DFT results

When tetragonal BaOs<sub>2</sub>O<sub>6</sub> (space group P4/mmm) is calculated with r²SCAN, the volume is 13.2 Å^3/atom.

We ran r²SCAN on Fe3C-type Pd<sub>3</sub>Si and found that its smallest principal plasma frequency is 2.50 eV, its largest plasma energy ħω_p along any direction is 3.04 eV, its plasma frequency along the a axis is 2.50 eV, its plasma energy along the b direction is 3.04 eV, its plasma energy along the c direction is 2.55 eV and its v<sub>F</sub> (rms) is 4.42 10⁵ m/s.

When hexagonal Fe<sub>3</sub>PdSb<sub>4</sub> (space group P6<sub>3</sub>/mmc) (double counting: fixed, kelvin: 600) is calculated with PBEsol+DMFT at 600 K with a fixed double counting, the magnetic-ion share of the DMFT DOS at the gap edge where that share is smaller (0 if gapless or if a wide band sets the gap) is 0.00 %.

We ran r2SCAN+rVV10 on monoclinic MgPdBi<sub>2</sub> (space group Pm) and found that its E<sub>form</sub> is -0.32 eV per atom.

When hexagonal Mn<sub>3</sub>Si (0001) (space group P6<sub>3</sub>/mmc) is calculated with r²SCAN, the work function Φ is 4.39 eV.

When Y2FeNi (space group I41md) is calculated with r²SCAN, the volume is 21.3 Å^3/atom.

We ran r²SCAN on orthorhombic Cr<sub>3</sub>SiP<sub>2</sub> (space group Pnma) and found that its ρ<sub>calc</sub> is 4.88 g/cm³, its energy above the lowest-energy combination of other phases is 85 meV per atom, its cohesive energy (E<sub>coh</sub>) is 4.03 eV per atom and its DOS at the Fermi level is 0.25 per eV per atom.

When monoclinic YGe<sub>3</sub>N<sub>5</sub> (space group P2<sub>1</sub>/c) is calculated with r²SCAN, the calculated minimum direct energy gap is 2.86 eV.

We ran r2SCAN+rVV10 on monoclinic ZnSnSiO<sub>5</sub> (space group P2<sub>1</sub>/c) and found that its magnetic moment is 0.00 Bohr magnetons per atom.

When trigonal Cu<sub>3</sub>FeGaRh<sub>3</sub>O<sub>9</sub> (space group P3m1) is calculated with r2SCAN+U, the E<sub>form</sub> is -1.15 eV per atom.

We ran r2SCAN+rVV10 on monoclinic GeBN<sub>2</sub>Cl (space group P2<sub>1</sub>) and found that its E<sub>form</sub> is -0.88 eV per atom.

We ran PET-MAD, harmonic, on a structure that the potential relaxed and DFT didn't on orthorhombic YW<sub>4</sub>B (space group Pmmn) and found that its frequency of the softest zone-centre optic mode with a machine-learning interatomic potential (negative when imaginary) is 19 cm⁻¹, its maximum phonon frequency at Γ from a machine-learned interatomic potential (no NAC) is 730 cm⁻¹, its lowest cell-doubling zone-boundary phonon frequency (MLIP, imaginary modes shown as negative) is 8 cm⁻¹, its wavenumber of the largest imaginary mode from a machine-learned force field (written as negative, 0 if absent) is 0 cm⁻¹, its MLIP maximum phonon frequency is 747 cm⁻¹ and its MLIP-predicted mean phonon wavenumber is 216 cm⁻¹.